Simulation summary

Crystal, Case, Theory, Remark, Result
α-cristobalite SiO2(101) with 4.9 single silanols per nm², "etch step (*O)3Si(SH) + HF(g) → (*O)2SiF(SH) + *OH (HF breaking the Si-O back bond), 1.63 nm² cell", rev-vdW-DF2//r²SCAN+rVV10, r2SCAN+rVV10 missed its lab check on barriers, energy barrier for the reverse reaction 0.16 eV
amorphous Si3N4 with 4.3 F and 4.3 NH per nm², "etch step (*N)3SiF + HF(g) + NH3(g) → (*N)2SiF2 + *NH + NH3(g) (HF breaking the Si-N back bond, with NH3 as the proton's relay), at the Si that starts bonded to F at 1.58, N at 1.73, N at 1.77 and N at 1.80 Å, whose 1.80 Å bond breaks, 1.16 nm² cell", r²SCAN+rVV10, "this method missed its lab check on barriers; a barrierless path may exist; a higher saddle may lie on the way; a lower path may exist; its edge-sharing tetrahedra may be unusually reactive; one patch of a glass that a learned potential made; one site of one small amorphous model; the saddle covers only a later part of the step; the saddle covers only part of the step; the surface is metastable, as it has a lower form", ΔE‡_rev (adsorbed products → TS) 3.32 eV
"Si(100)(2×1)-Cl, one Cl atop each dimer atom", "etch step Cl(g) → Cl (on its neighbour Si), with none of the surface's bonds parted (the first reaction of Cl• near the C-Si back bond of (*Si)2(*SiCl)CCl; C in place of the reacting Si atom), A = 1.18 nm² per surface cell", HSE06-D3(BJ)//r²SCAN+rVV10, this method missed its lab check on barriers; a structure isn't fully relaxed; another bond may react more easily; its electronic state is in doubt; semilocal DFT tends to lower or remove radicals' barriers; the etchant has already bound at the start; the saddle covers only part of the step; the saddle may be that of another motion, energy barrier for the back reaction 0.35 eV
Si₂Ge≡Ge• centre near the SiO2/relaxed Si0.75Ge0.25(001) interface, "1.4 Å into the Si0.75Ge0.25 from interface 1, total charge +1, reaction: Ge-H + H in a bond of the channel → bare Ge + H2", HISS, one path at one site in one model; the same calculation in HSE06 missed its lab check, barrier height for the reverse reaction 0.90 eV
"hydroxylated monoclinic HfO2(-111), with 2.3 terminal OH and 2.3 bridging OH per nm²", "reaction O-Mg(C5H5)* + H2O → O-Mg(OH)* + CpH (co-reactant's ligand exchange; following O-H* + MgCp2 → O-Mg(C5H5)* + CpH; the grafted Mg is bonded to two O and one OH of the surface), lateral cell size 1.31 nm²", r²SCAN+rVV10, this method missed its lab check on barriers; a higher saddle may lie on the way; the barrier may be largely the molecule's release from another site; the saddle covers only a later part of the step; the saddle covers only part of the step, ΔE‡_rev (adsorbed products → TS) 0.53 eV
"near-interface Si dangling bond backed by three O, SiO2 on Si(110)", "4.3 Å into the amorphous SiO2 from interface 2, total charge 0, reaction: Si-H + HCl → Si-Cl + H2", hybrid DFT (HSE06), one path at one site in one model; not checked against measurements, barrier height for the reverse reaction 2.56 eV
"a C dangling bond (backed by three Si, a C adatom over a second-layer C) near the interface of SiO2 on the polar faces of 4H-SiC", "0.5 Å into the amorphous SiO2 from interface 1, the Si face, (0001), of 4H-SiC against SiO2, total charge +1, reaction: among the atoms of C-H + H on an anion, a step that breaks C-H and C-H and forms C-C, Si-C and H-H", hybrid DFT (HSE06), "one path at one site in one model; a more direct path may be much lower; the climb out of an intermediate well exceeds this barrier; more than one step, with one saddle converged; this method missed its lab check", barrier height for the reverse reaction 0.94 eV
ordinary near-interface As–As bond in Al2O3/GaAs(001) (As-terminated substrate), "1.0 Å into the GaAs from interface 1, the upper As-terminated (001) face of GaAs against Al2O3, total charge 0, reaction: As-As + NH3 → As-NH2 + H-As", HISS, one path at one site in one model; the products have a lower arrangement; not checked against measurements, barrier height for the reverse reaction 0.11 eV; reaction energy 2.22 eV